Simulation summary

With PBE0-D3(BJ)/SMD//B3LYP-D4 with no outer waters and a literature proton hydration energy, we obtain for the aqueous-phase conversion of [Mg(HO2)(H2O)5]⁺ to [Mg(HO2)(OH)(H2O)3] with release of H2O and H⁺ (ligand, in any protonation state: peroxide) (remark: the same calculation in ωB97M-V/SMD missed its lab check; the method's mean absolute error on like measurements is 4.1 log units) an ionisation constant pKa at 25 °C of 14.5. Calculations on [Ru(C2H8N2)(H2O)4]³⁺(aq) ⇌ [Ru(C2H8N2)(OH)(H2O)3]²⁺(aq) + H⁺(aq) (ligand, in any protonation state: ethylenediamine) with ωB97M-V/SMD//B3LYP-D4 with 12 explicit outer waters (remark: this method missed its lab check; the method's mean absolute error on like measurements is 1.6 log units) yield an ionisation constant pKa at 25 °C of 0.8 and a standard Gibbs free energy change for the reaction at 25 °C of 4.6 kJ mol⁻¹. With DLPNO-CCSD(T)/CBS//B3LYP-D4 plus ωB97M-V/SMD solvation with no outer waters and a literature proton hydration energy, we obtain for the acid dissociation [Ru(NH3)4(H2O)2]²⁺ ⇌ [Ru(NH3)4(OH)(H2O)]⁺ + H⁺ in water (remark: the same calculation in ωB97M-V/SMD missed its lab check; the method's mean absolute error on like measurements is 4.4 log units) an ionisation constant pKa at 25 °C of 15.2. With r²SCAN-D4/SMD//B3LYP-D4 with 12 explicit outer waters, we obtain for the aqueous equilibrium [MgCl(H2O)5]⁺ ⇌ [MgCl(OH)(H2O)4] + H⁺ (remark: the same calculation in ωB97M-V/SMD missed its lab check; the method's mean absolute error on like measurements is 2.6 log units) an ionisation constant pKa at 25 °C of 8.1. Calculations on the ionization of [NbO(C3H2O4)(OH)(H2O)2] in water to its conjugate base [NbO(C3H2O4)(OH)2(H2O)]⁻ and H⁺ (ligand, in any protonation state: malonate) with ωB97M-V/SMD//B3LYP-D4 with no outer waters and a literature proton hydration energy (remark: this method missed its lab check; the method's mean absolute error on like measurements is 4.1 log units) yield an ionisation constant pKa at 25 °C of -2.9 and a standard Gibbs free energy change for the reaction at 25 °C of -16.6 kJ mol⁻¹. Calculations on the aqueous equilibrium [Al(C2HO4)(H2O)4]²⁺ ⇌ [Al(C2O4)(H2O)4]⁺ + H⁺ (ligand, in any protonation state: oxalate) with ωB97M-V/SMD//B3LYP-D4 with 12 explicit outer waters plus a DLPNO-CCSD(T) correction found without them (remark: the same calculation in ωB97M-V/SMD missed its lab check; the method's mean absolute error on like measurements is 1.9 log units) yield an ionisation constant pKa at 25 °C of -6.8. Calculations on the formation of [Fe(C2O4)(H2O)4]⁺(aq) from [Fe(C2HO4)(H2O)5]²⁺(aq) with release of H⁺ and H2O into solution (ligand, in any protonation state: oxalate) with r²SCAN-D4/SMD//B3LYP-D4 with no outer waters and a literature proton hydration energy (remark: the same calculation in ωB97M-V/SMD missed its lab check; the method's mean absolute error on like measurements is 4.0 log units) yield an ionisation constant pKa at 25 °C of -10.7. Calculations on the aqueous equilibrium [Y(OH)3(H2O)4] ⇌ [Y(OH)4(H2O)2]⁻ + H2O + H⁺ with r²SCAN-D4/SMD//B3LYP-D4 with 12 explicit outer waters (remark: the same calculation in ωB97M-V/SMD missed its lab check; the method's mean absolute error on like measurements is 2.6 log units) yield an ionisation constant pKa at 25 °C of 10.2. Calculations on the acid dissociation [Ag(NH3)(H2O)3]⁺ ⇌ [Ag(NH3)(OH)] + 2 H2O + H⁺ in water with DLPNO-CCSD(T)/CBS//B3LYP-D4 plus ωB97M-V/SMD solvation with no outer waters and a literature proton hydration energy (remark: the same calculation in ωB97M-V/SMD missed its lab check; the method's mean absolute error on like measurements is 4.4 log units) yield an ionisation constant pKa at 25 °C of 7.0. Calculations on [Ni(C6H5O7)(H2O)3]⁻ = [Ni(C6H5O7)(OH)(H2O)2]²⁻ + H⁺ (aqueous) (ligand, in any protonation state: citrate) with r²SCAN-D4/SMD//B3LYP-D4 with 12 explicit outer waters (remark: the same calculation in ωB97M-V/SMD missed its lab check; the method's mean absolute error on like measurements is 2.6 log units) yield an ionisation constant pKa at 25 °C of 9.1. With r²SCAN-D4/SMD//B3LYP-D4 with no outer waters and a literature proton hydration energy, we obtain for the aqueous equilibrium [Ni(H2O)6]³⁺ ⇌ [Ni(OH)(H2O)5]²⁺ + H⁺ (remark: the same calculation in ωB97M-V/SMD missed its lab check; the method's mean absolute error on like measurements is 4.0 log units; a ligand is largely a radical, so the oxidation state is only formal) an ionisation constant pKa at 25 °C of -12.8. With PBE0-D3(BJ)/SMD//B3LYP-D4 with 12 explicit outer waters, we obtain for the aqueous equilibrium [Zn(NH3)(H2O)5]²⁺ ⇌ [Zn(NH3)(OH)(H2O)4]⁺ + H⁺ (remark: the same calculation in ωB97M-V/SMD missed its lab check; the method's mean absolute error on like measurements is 2.2 log units) an ionisation constant pKa at 25 °C of 7.1.